phenacite-type germanium nitride, started as P63; HSE06@PBE; theoretical smallest direct gap 3.307 eV